Computed values

Task: estimate the mBEEF result for BaSr2Zr2PbO9 (space group P3m1).
Answer: volume 14.8 Å³/atom